Calculated properties

Q: What does rev-vdW-DF2 give for the reaction ScCl3* + Si* → ScCl2* + SiCl* on Sc/Si-terminated ScSi(010) (axes c < a < b) (remark: close to its periodic image, so may depend on the cell's size)?
A: The Sc-Cl separation at the saddle point for the dissociating bond is 4.10 Å, the TS Cl···Si distance (bond formation) is 2.54 Å, the imaginary frequency of the transition state (magnitude, rigid slab) is 68 cm⁻¹, the q_Bader(ads) at the TS is -1.26 e and the zero-point energy contribution to the forward activation barrier is -0.02 eV.

Q: What does rev-vdW-DF2 give for the reaction ScCp2Cl* → ScCp2* + Cl* on Al/Sc-terminated Al3Sc(111) precovered with 3.4 CH3CH(CH2)CH3 per nm² (periodic surface cell of 2.03 square nanometres) (remark: the barrier may be too high, as the path starts above the reactants' lowest state)?
A: The Sc-Cl separation at the saddle point for the dissociating bond is 3.86 Å, the imaginary frequency of the transition state (magnitude, rigid slab) is 71 cm⁻¹, the q_Bader(ads) at the TS is -0.23 e and the zero-point energy contribution to the forward activation barrier is 0.02 eV.